Calculated properties

[DFT-PBE] lithium tantalum niobium oxide Li2TaNbO6 [No. 38]: volume = 14.4 Å³ per atom
[DFT (r2SCAN)] ZrHfBaCaO6 [No. 6]: volume = 14.1 Å³ per atom
[DFT (LDA)] Al6P2NAs3 [No. 157]: volume = 18.9 Å³ per atom
[PET-OMat-S (machine-learned potential)] PbSnGeSi3N8 [No. 6]: volume = 12.9 Å³ per atom
[DFT-PBE] Ni2Cu3 intermetallic [No. 12]: volume = 11.5 Å³ per atom
[MACE-MPA-0 (machine-learned potential)] SnHfCaSrO6 [No. 82]: volume = 13.4 Å³ per atom
[PET-OMat-S (machine-learned potential)] CdZn4SSe2Te2 [No. 8]: volume = 26.4 Å³ per atom
[PET-OMat-S (machine-learned potential)] Ta3Ge4Si2 [C2]: volume = 15.9 Å³ per atom